Computed values

Compound, System, Theory, Remark, r(Si-O) [angstrom], r(Si-C) [angstrom], Adsorbate–surface Si–O bond length [angstrom], "Height along the surface normal, measured from the adsorbate-free slab's topmost heavy atom [angstrom]"
"hydroxylated α-cristobalite SiO2(101) (single silanols, 4.9 OH/nm²)", "Si atom (in C3H9O2Si; bonded to 2 O and C, and to O of the surface) of the adsorbed product of the step O-H* + SiMe(OMe)3 → O-SiMe(OMe)2* + MeOH, adsorbed at a surface density of 0.61 × 10¹⁴ per cm²", r2SCAN+rVV10, the product may have lower forms, 1.64, 1.84, 1.62, 1.2